First-principles data

| Crystal | Case | Functional | Remark | Result |
|---|---|---|---|---|
| Nb2O5 (amorphous) | one triplet O2 molecule, at one cell's bottleneck, centred 1.9 Å from the nearest atom of the undisturbed glass, closest contact O to O 2.32 Å | rev-vdW-DF2 on r2SCAN+rVV10 geometries | not checked against measurements; a learned potential made the glass; the search can miss sites where the gas takes an electron or reacts; what the saddle joins is unconfirmed; the top is approximate, as no saddle converged | percolation barrier for permeation through the glass, measured from the free gas 2.09 eV; percolation barrier for diffusion through the glass, measured from the deepest site 2.05 eV |
| borosilicate glass (Si30B8O72 model, Si:B = 15:4) | one H2O molecule, at one cell's bottleneck, in a ring of 8 Si, 2 B and 10 O atoms, centred 2.24 Å from the nearest atom of the undisturbed glass, closest contact H to O 2.07 Å | PBE0-D3(BJ) on r2SCAN+rVV10 geometries | not checked against measurements; the glass is a bond-switching model | percolation barrier for permeation through the glass, measured from the free gas -0.07 eV; percolation barrier for diffusion through the glass, measured from the deepest site 0.43 eV |
| As2Se3 (amorphous) | one Ar atom | r2SCAN on r2SCAN+rVV10 geometries | not checked against measurements; a learned potential made the glass; in some cells one of the path's saddles is unconfirmed, so the barrier may be too low, or a lower path may be missing, or the top is approximate, as no saddle converged | gas permeation barrier, taken as the maximum insertion energy along the easiest path through the glass with respect to the free gas (median of 5 supercells) 1.22 eV; migration barrier from the lowest-energy site to the highest saddle point on the most favorable path through the glass, median across 5 simulation cells 1.07 eV |
| La2Si2O7 (amorphous) | one H2O molecule, at one cell's bottleneck, centred 1.57 Å from the nearest atom of the undisturbed glass, closest contact H to O 1.39 Å | PBE0-D3(BJ) on r2SCAN+rVV10 geometries | not checked against measurements; a learned potential made the glass; bonds of the glass change; for the intact gas, which may also react with the glass; what the saddle joins is unconfirmed; the barrier is only a lower bound for its path; a lower path may be missing | percolation barrier for permeation through the glass, measured from the free gas 0.61 eV; percolation barrier for diffusion through the glass, measured from the deepest site 1.69 eV |